Calculated properties

We ran r2SCAN meta-GGA on AgPd2Ca3 (Cmmm) and found that its unscreened free-electron (Drude) plasma energy is 4.95 eV, its smallest principal Drude plasma energy ħω_p is 4.76 eV, its energy of the lowest-lying plasmon is 9.96 eV, its −Re(ε)/Im(ε) at a wavelength of 633 nm is 1.9, its solar absorptance α_s (opaque) is 30 % and its T_vis of a 10 nm film is 51 %.

We ran r2SCAN meta-GGA on Cu5Pd5La2 (Pmmm) and found that its unscreened free-electron (Drude) plasma energy is 4.30 eV, its smallest principal Drude plasma energy ħω_p is 3.24 eV, its energy of the lowest-lying plasmon is 8.48 eV, its −Re(ε)/Im(ε) at a wavelength of 633 nm is 0.14, its solar absorptance α_s (opaque) is 40 % and its T_vis of a 10 nm film is 21 %.

When Ga6Al5 (C2/m) is calculated with r2SCAN meta-GGA, the unscreened free-electron (Drude) plasma energy is 8.21 eV, the smallest principal Drude plasma energy ħω_p is 6.90 eV, the energy of the lowest-lying plasmon is 14.37 eV, the −Re(ε)/Im(ε) at a wavelength of 633 nm is 1.4, the solar absorptance α_s (opaque) is 13 % and the T_vis of a 10 nm film is 8 %.

We ran r2SCAN meta-GGA on BiPd2Mg (Fm-3m) and found that its unscreened free-electron (Drude) plasma energy is 5.17 eV, its energy of the lowest-lying plasmon is 12.43 eV, its solar absorptance α_s (opaque) is 41 %, its T_vis of a 10 nm film is 22 % and its interband ε_2 averaged over 800–2500 nm is 29.

We ran r2SCAN meta-GGA on GaZn2Zr (P4/mmm) and found that its unscreened free-electron (Drude) plasma energy is 5.05 eV, its smallest principal Drude plasma energy ħω_p is 4.65 eV, its energy of the lowest-lying plasmon is 14.90 eV, its solar absorptance α_s (opaque) is 48 %, its T_vis of a 10 nm film is 25 % and its spectral extent of optical hyperbolicity is 0.00 eV.

We ran r2SCAN meta-GGA on Ag4Se2F (Cmcm) and found that its unscreened free-electron (Drude) plasma energy is 3.01 eV, its smallest principal Drude plasma energy ħω_p is 0.62 eV, its interband absorption onset energy is 0.41 eV, its solar absorptance α_s (opaque) is 63 %, its T_vis of a 10 nm film is 71 % and its spectral extent of optical hyperbolicity is 0.93 eV.

We ran r2SCAN meta-GGA on HoMg (Pm-3m) and found that its unscreened free-electron (Drude) plasma energy is 4.21 eV, its energy of the lowest-lying plasmon is 11.90 eV, its −Re(ε)/Im(ε) at a wavelength of 633 nm is 0.14, its solar absorptance α_s (opaque) is 43 %, its T_vis of a 10 nm film is 28 % and its interband ε_2 averaged over 800–2500 nm is 20.

We ran r2SCAN meta-GGA on Pd5Ni (P4/mmm) and found that its unscreened free-electron (Drude) plasma energy is 6.17 eV, its smallest principal Drude plasma energy ħω_p is 5.62 eV, its energy of the lowest-lying plasmon is 7.88 eV, its −Re(ε)/Im(ε) at a wavelength of 633 nm is 0.89, its solar absorptance α_s (opaque) is 25 % and its T_vis of a 10 nm film is 23 %.

We ran r2SCAN meta-GGA on Al4ZnNi2La (Immm) and found that its unscreened free-electron (Drude) plasma energy is 4.71 eV, its smallest principal Drude plasma energy ħω_p is 4.10 eV, its energy of the lowest-lying plasmon is 14.37 eV, its solar absorptance α_s (opaque) is 41 %, its T_vis of a 10 nm film is 24 % and its spectral extent of optical hyperbolicity is 0.00 eV.

When Sn5Pd4Mg (C2/m) is calculated with r2SCAN meta-GGA, the unscreened free-electron (Drude) plasma energy is 4.69 eV, the smallest principal Drude plasma energy ħω_p is 4.54 eV, the energy of the lowest-lying plasmon is 13.09 eV, the −Re(ε)/Im(ε) at a wavelength of 633 nm is 0.43, the solar absorptance α_s (opaque) is 34 % and the T_vis of a 10 nm film is 22 %.

We ran r2SCAN meta-GGA on AgZrMg4 (P4/mmm) and found that its unscreened free-electron (Drude) plasma energy is 4.60 eV, its smallest principal Drude plasma energy ħω_p is 2.87 eV, its energy of the lowest-lying plasmon is 12.20 eV, its −Re(ε)/Im(ε) at a wavelength of 633 nm is 0.17, its solar absorptance α_s (opaque) is 34 % and its T_vis of a 10 nm film is 18 %.

We ran r2SCAN meta-GGA on Mg2SbS (R-3m) and found that its unscreened free-electron (Drude) plasma energy is 5.01 eV, its smallest principal Drude plasma energy ħω_p is 0.45 eV, its energy of the lowest-lying plasmon is 16.27 eV, its interband absorption onset energy is 1.14 eV, its −Re(ε)/Im(ε) at a wavelength of 633 nm is 0.40 and its solar absorptance α_s (opaque) is 50 %.

We ran r2SCAN meta-GGA on SrPd9Ge3 (C2/m) and found that its unscreened free-electron (Drude) plasma energy is 3.48 eV, its smallest principal Drude plasma energy ħω_p is 2.97 eV, its −Re(ε)/Im(ε) at a wavelength of 633 nm is 0.34, its solar absorptance α_s (opaque) is 38 %, its T_vis of a 10 nm film is 27 % and its spectral extent of optical hyperbolicity is 0.00 eV.

We ran r2SCAN meta-GGA on Zn3Cu2Pd4 (P-3m1) and found that its unscreened free-electron (Drude) plasma energy is 6.04 eV, its smallest principal Drude plasma energy ħω_p is 5.02 eV, its −Re(ε)/Im(ε) at a wavelength of 633 nm is 0.77, its solar absorptance α_s (opaque) is 31 %, its T_vis of a 10 nm film is 30 % and its spectral extent of optical hyperbolicity is 0.00 eV.

We ran r2SCAN meta-GGA on L21 AlHfRh2 and found that its unscreened free-electron (Drude) plasma energy is 4.67 eV, its energy of the lowest-lying plasmon is 16.10 eV, its solar absorptance α_s (opaque) is 53 %, its T_vis of a 10 nm film is 38 % and its interband ε_2 averaged over 800–2500 nm is 13.

When ScW4Mo5 (P4/mmm) is calculated with r2SCAN meta-GGA, the unscreened free-electron (Drude) plasma energy is 4.48 eV, the smallest principal Drude plasma energy ħω_p is 2.47 eV, the energy of the lowest-lying plasmon is 15.46 eV, the −Re(ε)/Im(ε) at a wavelength of 633 nm is 0.18, the solar absorptance α_s (opaque) is 34 % and the T_vis of a 10 nm film is 17 %.

When Sn2Cu9Sc (R-3m) is calculated with r2SCAN meta-GGA, the unscreened free-electron (Drude) plasma energy is 4.23 eV, the smallest principal Drude plasma energy ħω_p is 4.15 eV, the energy of the lowest-lying plasmon is 13.58 eV, the −Re(ε)/Im(ε) at a wavelength of 633 nm is 0.63, the solar absorptance α_s (opaque) is 29 % and the T_vis of a 10 nm film is 23 %.

We ran r2SCAN meta-GGA on AgNiSb4 (P21/c) and found that its unscreened free-electron (Drude) plasma energy is 4.23 eV, its smallest principal Drude plasma energy ħω_p is 4.15 eV, its energy of the lowest-lying plasmon is 15.83 eV, its −Re(ε)/Im(ε) at a wavelength of 633 nm is 0.29, its solar absorptance α_s (opaque) is 32 % and its T_vis of a 10 nm film is 14 %.

We ran r2SCAN meta-GGA on PbPd2Tb2 (P4/mbm) and found that its unscreened free-electron (Drude) plasma energy is 4.27 eV, its smallest principal Drude plasma energy ħω_p is 3.61 eV, its energy of the lowest-lying plasmon is 11.23 eV, its solar absorptance α_s (opaque) is 42 %, its T_vis of a 10 nm film is 27 % and its spectral extent of optical hyperbolicity is 0.00 eV.

When AlPt4Y (Cmmm) is calculated with r2SCAN meta-GGA, the unscreened free-electron (Drude) plasma energy is 4.76 eV, the smallest principal Drude plasma energy ħω_p is 4.20 eV, the −Re(ε)/Im(ε) at a wavelength of 633 nm is 0.26, the solar absorptance α_s (opaque) is 36 %, the T_vis of a 10 nm film is 24 % and the spectral extent of optical hyperbolicity is 0.00 eV.

When Co2Si3P (P-4m2) is calculated with r2SCAN meta-GGA, the unscreened free-electron (Drude) plasma energy is 5.22 eV, the smallest principal Drude plasma energy ħω_p is 5.11 eV, the energy of the lowest-lying plasmon is 21.29 eV, the solar absorptance α_s (opaque) is 50 %, the T_vis of a 10 nm film is 42 % and the spectral extent of optical hyperbolicity is 0.00 eV.

When AlCu5Sc6 (Cmmm) is calculated with r2SCAN meta-GGA, the unscreened free-electron (Drude) plasma energy is 3.65 eV, the smallest principal Drude plasma energy ħω_p is 3.48 eV, the energy of the lowest-lying plasmon is 13.18 eV, the −Re(ε)/Im(ε) at a wavelength of 633 nm is 0.10, the solar absorptance α_s (opaque) is 44 % and the T_vis of a 10 nm film is 42 %.

We ran r2SCAN meta-GGA on PbRh6U (P4/mmm) and found that its unscreened free-electron (Drude) plasma energy is 4.20 eV, its smallest principal Drude plasma energy ħω_p is 4.14 eV, its −Re(ε)/Im(ε) at a wavelength of 633 nm is 0.01, its solar absorptance α_s (opaque) is 36 %, its T_vis of a 10 nm film is 15 % and its spectral extent of optical hyperbolicity is 0.00 eV.

When Bi2PtTe (R-3m) is calculated with r2SCAN+rVV10, the unscreened free-electron (Drude) plasma energy is 7.98 eV, the smallest principal Drude plasma energy ħω_p is 7.61 eV, the energy of the lowest-lying plasmon is 7.30 eV, the −Re(ε)/Im(ε) at a wavelength of 633 nm is 1.3, the solar absorptance α_s (opaque) is 20 % and the T_vis of a 10 nm film is 19 %.